Simulation summary

pristine CoSi2(111) terminated by a complete Si–Co–Si triple layer, F atom (bonded to Si of the surface; one of 2 alike) of reacted F2 (split into 2 × F (on Si)), adsorption density 0.91 nm⁻² by r2SCAN ΔSCF on r2SCAN+rVV10 geometries (remark: not checked against measurements; other products may be lower) -> core-level F 1s binding-energy shift (relative to F bonded to F in gaseous F2, after adding the adsorbate-free surface's work function) -6.67 eV, initial-state part of the F 1s shift (relative to F bonded to F in gaseous F2, after adding the adsorbate-free surface's work function) -2.71 eV, final-state (screening) part of the F 1s shift (relative to F bonded to F in gaseous F2, after adding the adsorbate-free surface's work function) -3.96 eV
complex of W-site vanadium and a neighboring hydrogen adatom in freestanding single-layer 2H-WS2 by rev-vdW-DF2 (remark: the same atoms are lower as another defect; a lower bound, as the guest's own compounds aren't counted; not checked against measurements) -> formation energy when neutral (W-rich, with V from bcc V and H from H2 gas) 0.33 eV, formation energy when neutral (S-rich, with V from bcc V and H from H2 gas) -2.16 eV
gas-phase dissociative ionization e⁻ + Hf(NMe2)2(OiPr) → Hf(NMe2)(OiPr) + NMe2⁺ + 2 e⁻ by r2SCAN-D4//ωB97X-D3(BJ) (remark: not checked against measurements; a ground state's spin is unsure; the ion is taken intact, though it has a lower isomer) -> thermochemical threshold energy at 0 K 12.57 eV
the reactant complex of the gas-phase reaction Hf(N(CH3)2)4 + SiH(NH2)3 → HfH(N(CH3)2)3 + Si(NH2)3(N(CH3)2), singlet; second reactant: a molecular model of a hydride on nitride; surface modeled: silicon nitride by ωB97X-D3(BJ) -> Hf-N distance (bond that the reaction breaks) 2.42 Å, Hf-N Mayer bond order (bond that the reaction breaks) 0.35, Si-H distance (bond that the reaction breaks) 1.53 Å, Si-H Mayer bond order (bond that the reaction breaks) 0.94, Hf-H distance (bond that the reaction forms) 4.04 Å, Hf-H Mayer bond order (bond that the reaction forms) 0.00
Hf0.5Zr0.5O2 in the tetragonal P42/nmc structure with Bi replacing 18.8% of the cations, charge-balanced by vacancies on 4.69% of the O sites, zero external stress, random alloy modelled by one Hf13Zr13Bi6O61 SQS by r²SCAN (remark: the same calculation in r2SCAN+rVV10 missed its lab check; the tetragonal cell is distorted, and is tetragonal only on average) -> energy relative to the polar Pca21 phase -20.0 meV per formula unit
rutile TiO2/SnO2 (110) superlattice, P-1, 2:2 cation planes per period, zero-stress geometry, ideal rutile frame with a ≤ b, monodomain, fixed strain, 0 K by r2SCAN+rVV10 with PBEsol's Born charges and ε∞ (remark: this method missed its lab check; undoped rutile TiO2 comes out much too soft) -> mean static permittivity 49.5, static permittivity normal to the layers 22.6, static permittivity along a 23.6, static permittivity along b 22.5, static permittivity along c 102
gas-phase DEA channel W(C6H6)(CO)2 + e⁻ → W(CO)2⁻ + C6H6 by B2GP-PLYP-D3(BJ)//ωB97X-D3(BJ) (remark: not checked against measurements) -> thermochemical threshold energy at 0 K 2.22 eV
Al adatom on a free-standing 1T-TiS2 monolayer with a nearest-neighbour S divacancy across the layer, one vacancy in the top and one in the bottom face, at the highest point of the minimum-energy path through the sheet by r2SCAN+rVV10 -> distance from the sheet's mid-plane 0.08 Å, Bader charge of Al 0.96 e, Hirshfeld moment of Al 0.25 μB, net spin moment 2.94 μB, shortest Al-S distance 2.36 Å, shortest Al-Ti distance 2.55 Å
one K atom on free-standing monolayer 1T-PtSe2 with one Pt vacancy, where it lands from below by r2SCAN+rVV10 (remark: this method missed its lab check) -> height above the sheet's mid-plane -2.73 Å
an adatom of Bi on free-standing monolayer 1T-PtS2 by dielectric-dependent range-separated hybrid r2SCAN -> most stable charge with Fermi level in mid gap 0.00 e, highest stable charge 1 e, lowest stable charge -1 e
(131) twin boundary in C54 TiSi2 decorated with F interstitials, 1.37 at./nm² of solute, a < b < c by r²SCAN (remark: not checked against measurements) -> segregation energy from the same sort of site in bulk TiSi2 (negative if bound) (most stable site) -1.00 eV
amorphous ternary oxide containing indium and gallium in a mole ratio of 1 to 5, Ga atom (bonded to 5 O; 3.50 Å from the defect) at interstitial H (charge -1; as H on metal; nearest metals Ga at 1.7 Å, Ga at 1.8 Å, Ga at 2.3 Å, Ga at 2.8 Å and In at 3.3 Å) by r²SCAN (remark: such values missed their lab check; a learned potential made the glass; usually not the lowest form at this charge) -> quadrupole coupling C_Q of ⁷¹Ga 8.3 MHz, field-gradient asymmetry η 0.47
amorphous Si3N4 with surface concentrations [F] = 4.3 nm⁻² and [NH] = 4.3 nm⁻², etch step (*N)3SiF + HF(g) + H2O(g) → (*N)2SiF2 + *NH + H2O(g) (HF breaking the Si-N back bond, with H2O as the proton's relay), Si site, starting coordination 1 F (1.58 Å) + 3 N (1.73, 1.77, 1.80 Å), rupture of the 1.77 Å bond, lateral cell area 1.16 nm² by HSE06-D3(BJ)//r2SCAN+rVV10 (remark: not checked against measurements; a better way to the gas may need less; its edge-sharing tetrahedra may be unusually reactive; one patch of a glass that a learned potential made; one site of one small amorphous model; the surface is metastable, as it has a lower form) -> desorption energy of the gaseous product 0.37 eV
InGaZnO4 (amorphous, low density, 5.53 g/cm³), O atom (bonded to 3 In and 1 Ga; 2.72 Å from the defect) at an O vacancy (charge +2; the missing O was bonded to 2 Ga and 3 Zn; nearest metals Zn at 2.1 Å, Ga at 2.2 Å, Zn at 2.4 Å, Zn at 2.4 Å and Ga at 2.8 Å) by r²SCAN (remark: such values missed their lab check; a learned potential made the glass; includes a lasting rearrangement of the glass) -> quadrupole coupling C_Q of ¹⁷O -2.98 MHz, field-gradient asymmetry η 0.73
conversion of adsorbed NH3 and adsorbed fluorine into adsorbed NH2 and adsorbed HF on Co(0001) by rev-vdW-DF2 -> N-H distance in the transition state (breaking bond) 1.47 Å, H-F distance in the transition state (forming bond) 1.07 Å, magnitude of the transition state's imaginary frequency (rigid slab) 245 cm-1, net Bader charge on the adsorbate in the transition state -0.56 e, zero-point correction to the forward barrier -0.13 eV
zinc-blende cadmium(II) sulfide, Ta_i center, atoms exchanged with reservoirs of the pure elements by r2SCAN with HSE06 band edges (remark: a lower state may be missing; an unsure finite-size correction; not checked against measurements) -> formation energy with Fermi level in mid gap 2.45 eV, most stable charge with Fermi level in mid gap 3 e
the gas-phase reaction Pd(dmap)2 + H2O → Pd(OH)(dmap) + Hdmap, dmap: 1-dimethylamino-2-propoxo by ωB97M(2)//PBE0-D3(BJ) (remark: not checked against measurements; the saddle lies below the separated products; the barrier from the reactants' complex may be much higher) -> activation enthalpy at 298 K (one step, from separated reactants) 60.4 kJ/mol
amorphous ternary oxide containing indium and gallium in a mole ratio of 3 to 1, O atom (bonded to 2 In and 1 Ga; to 3 In and 1 Ga without the defect; 2.60 Å from the defect) at an O vacancy holding one H (charge +1; as H on metal; the missing O was bonded to 2 In and 1 Ga; nearest metals Ga at 1.8 Å, In at 2.6 Å, In at 2.6 Å, Ga at 2.9 Å and In at 3.6 Å) by LAK on r2SCAN geometries (remark: such values missed their lab check; a learned potential made the glass) -> quadrupole coupling C_Q of ¹⁷O 3.93 MHz
PtSi (Pnma), free-standing 0.84 nm thick (100) film, 12 atomic layers, both faces Si-terminated and cut 0.96 Å above the next Pt layer, 300 K, current along [001] by PBEsol + non-self-consistent spin-orbit coupling on rescaled r2SCAN geometries (remark: not checked against measurements) -> ballistic conductance per width (Fermi level shifted by -0.2 eV) 3.41 G₀/nm, ballistic conductance per width (Fermi level shifted by -0.1 eV) 3.69 G₀/nm, ballistic conductance per width (Fermi level shifted by +0.1 eV) 3.77 G₀/nm, ballistic conductance per width (Fermi level shifted by +0.2 eV) 4.14 G₀/nm
La,Nb-codoped polar orthorhombic ZrO2 (Pca2₁) with 3.12% La and 3.12% Nb on the cation sites, mechanically free, single SQS configuration Zr30LaNbO64, uniform polarization flip, spacer layers turn polar and polar layers turn into spacers by LDA (remark: not checked against measurements) -> energy of the reversed state relative to the start, with the dopants left in place 0.0 meV per formula unit, spontaneous polarization (half the charge switched along c) 55.5 μC/cm²
gas-phase reaction GeH3(OEt) → GeH3(OH) + C2H4 by CCSD(T)//PBE0-D3(BJ) (remark: not checked against measurements) -> activation enthalpy at 298 K (one step) 265.4 kJ/mol
aluminium (Al) (Fm-3m, #225), (111) cleavage through a layer of substitutional La on Al sites, 1 La per 4 primitive in-plane unit cells (planar density 3.63 × 10¹⁴ cm⁻²), electrically neutral cell, fracture plane between layers initially 2.30 Å apart by r²SCAN (remark: this method missed its lab check; the guests by themselves already part the crystal) -> change in the relaxed work of separation per La atom (its segregation energy from the crystal to the new surface, negative if it embrittles) -1.51 eV, relative change in the relaxed work of separation (from the pure crystal's) -46.4 %
alpha′-Ag3In (Pm-3m, #221), single-crystalline, (111) top surface, I ∥ [10-1], specularity parameter p = 0 at all surfaces by r2SCAN + a Boltzmann size-effect model (remark: not checked against measurements; its bulk resistivity comes from a calculation that missed its lab check) -> thin-film resistivity at 295 K (5 nm thick) 14.5 μΩ cm, thin-film resistivity at 295 K (10 nm thick) 10.2 μΩ cm, thin-film resistivity at 295 K (20 nm thick) 7.94 μΩ cm
amorphous phase of In-Ga-Zn-O with 1:2:1 cation stoichiometry, In atom (bonded to 5 O and 1 H; to 5 O without the defect; 1.98 Å from the defect) at interstitial H (charge -1; as H on metal; nearest metals Zn at 1.7 Å, In at 2.0 Å, In at 2.6 Å, Zn at 3.0 Å and Ga at 3.1 Å) by r²SCAN (remark: such values missed their lab check, which had only other elements; a learned potential made the glass; usually not the lowest form at this charge; the sign means little, as η is near 1) -> quadrupole coupling C_Q of ¹¹⁵In -143 MHz, field-gradient asymmetry η 0.98
CuAu-type LiBi by r2SCAN with spin–orbit coupling + Boltzmann transport (remark: the same calculation in r2SCAN missed its lab check) -> electron mean free path at 295 K, as ρλ over the phonon-limited resistivity (along a) 7.02 nm, electron mean free path at 295 K, as ρλ over the phonon-limited resistivity (along c) 5.32 nm, current-weighted electron mean free path at 295 K (along a) 7.25 nm, current-weighted electron mean free path at 295 K (along c) 5.98 nm
gas-phase dissociative ionization e⁻ + IrCp(chd) → Ir(chd)⁺ + Cp + 2 e⁻, chd: 1,3-cyclohexadiene by r2SCAN-D4//ωB97X-D3(BJ) (remark: not checked against measurements) -> thermochemical threshold energy at 0 K 11.38 eV
gas-phase dissociative ionization e⁻ + Mo(NtBu)Br2 → MoBr2 + NtBu⁺ (rearranged) + 2 e⁻ by r2SCAN-D4//ωB97X-D3(BJ) (remark: not checked against measurements) -> thermochemical threshold energy at 0 K 10.76 eV
the aqueous cleavage of the Si-Si bond of SiH2(OH)-SiH(SiH3)2 (a cluster model of silicon) by F⁻, 3 further explicit waters, etchant at 1 mol/L, associative path by PBE0-D3(BJ)/SMD//B3LYP-D4 (remark: this method missed its lab check; in ωB97M-V/SMD it lies below a neighboring minimum, so is no barrier from that side) -> Gibbs energy of the second transition state relative to the separated reactants (Si-Si breaks, 25 °C) 36.4 kJ/mol
monoclinic hafnium dioxide, Pb_Hf center, spin state with total moment 1 μB for defect charge +1 and 0 μB for defect charge 0 by HISS -> mass-weighted displacement ΔQ between the charge states (+1/0) 3.51 amu^½ Å, largest displacement of an atom between the charge states (+1/0) 0.15 Å
otherwise Cl-covered Si(001)-2×1, reaction In(CH3)3(g) → In(CH3)2* + CH3* (dissociative adsorption) at the two atoms of one dimer (bare Si and bare Si), 2.36 nm² cell by r2SCAN+rVV10 (remark: its k-points omit Γ, so the gap may be too wide) -> calculated gap of the thin slab with its surface states (before the step) 1.16 eV, calculated gap of the thin slab with its surface states (with the products adsorbed) 1.83 eV
LaF3(0001) slab, reaction La* + F* + SiH4(g) → LaH* + SiH3F(g) at a top La atom (originally bonded to 9 F), surface area of 1.33 nm² per cell by rev-vdW-DF2//r2SCAN+rVV10 (remark: not checked against measurements) -> reaction energy of the ligand's uptake 1.05 eV
GaF3(01-12) with one added GaF3 unit, reaction Ga(hfac)* + F* + Hhfac(g) → Ga(hfac)2* + HF(g) at the added Ga atom (originally bonded to 6 F), 2.01 nm² cell by r2SCAN+rVV10 (remark: not checked against measurements) -> reaction energy of the ligand's uptake -0.76 eV